First-principles data

* AuRb2Br (Fm-3m, #225): vdW-DF3-opt2 heat of formation -1.1 eV atom⁻¹
* Hg5SSe3Te (Imm2): rVV10 (remark: doubtful: it includes the strain energy of another functional's geometry) heat of formation -0.1 eV atom⁻¹
* Ca3AsBrCl2 (P4/mmm): vdW-DF2 heat of formation -2.3 eV atom⁻¹
* Zn2Cd3MgO6 (P3m1, #156): r2SCAN heat of formation -1.6 eV atom⁻¹
* Al4Ga3Sb7 (I-4m2, #119): HSE06 heat of formation -0.3 eV atom⁻¹
* SnSr2SiO6 (P2_1, #4): PBEsol+D3(BJ) (remark: doubtful: it includes the strain energy of another functional's geometry) heat of formation -2.6 eV atom⁻¹
* Cd2Mg4Te5Se (P1, #1): r2SCAN heat of formation -0.9 eV atom⁻¹
* MoV2Nb2Ta (Cmmm, #65): HSE06 heat of formation 0.0 eV atom⁻¹
* La2OS2 (Ibam, #72): r2SCAN heat of formation -3.0 eV atom⁻¹
* Ir5Cr (Cmmm, #65): r2SCAN+rVV10 heat of formation -0.1 eV atom⁻¹
* Mn3VGe2C2 (P3m1, #156): AM05 (remark: doubtful: it includes the strain energy of another functional's geometry) heat of formation -0.2 eV atom⁻¹
* AuPd2Sn (P3m1): PET-OMat-S (machine-learned potential) heat of formation 0.0 eV atom⁻¹
* Sn4HfSe9Te (P3m1, #156): r2SCAN+rVV10 heat of formation -0.6 eV atom⁻¹
* K2TeO4 (I-42m, #121): r2SCAN+D3(BJ)-ATM heat of formation -1.5 eV atom⁻¹
* Sn2Ge9Si (P3m1, #156): optB88-vdW heat of formation 0.0 eV atom⁻¹
* GaIn2As3 (P3m1, #156): PET-OMat-S (machine-learned potential) heat of formation -0.2 eV atom⁻¹
* TiTa3CN3 (Pm, #6): PET-OMAD-S (machine-learned potential) heat of formation -1.2 eV atom⁻¹
* GaPt2Sc (I4/mmm, #139): PET-MAD-S 1.6 (machine-learned potential) heat of formation -1.1 eV atom⁻¹
* ZrIn2F6 (C2/m, #12): PBEsol heat of formation -2.8 eV atom⁻¹
* Hf2N (P-3m1, #164): HSE06 heat of formation -1.3 eV atom⁻¹
* Ti6BP2 (P-62m, #189): HSE06 heat of formation -1.1 eV atom⁻¹
* Al4InP4Sb (R3m, #160): GAM heat of formation 0.1 eV atom⁻¹
* GaAl3PAsSb2 (Amm2, #38): HSE06 heat of formation -0.4 eV atom⁻¹
* Sn5SSe3Te (I4mm): r2SCAN+SOC heat of formation -0.3 eV atom⁻¹
* LiCaAs (P-6m2): PET-MAD-S 1.6 (machine-learned potential) heat of formation -1.1 eV atom⁻¹
* SrBa2NAs (P4/mmm, #123): PET-MAD-S 1.6+D3(BJ) (machine-learned potential) heat of formation -1.0 eV atom⁻¹
* NbTa2MoC4 (Pmmm, #47): r2SCAN heat of formation -0.5 eV atom⁻¹
* Sn2Rh (Fm-3m, #225): WC heat of formation -0.4 eV atom⁻¹
* NiPtTi2Si2 (Pmn2_1, #31): r2SCAN heat of formation -1.0 eV atom⁻¹
* Au2HfMgSi2 (P-6m2, #187): r2SCAN-L (remark: doubtful: it includes the strain energy of another functional's geometry) heat of formation -0.4 eV atom⁻¹
* CdHgBeSe3 (Imm2, #44): SevenNet-0 (machine-learned potential) heat of formation -0.5 eV atom⁻¹
* Al3Ta5ZrC3 (Cm, #8): PET-MAD-S 1.6 (machine-learned potential) heat of formation -0.6 eV atom⁻¹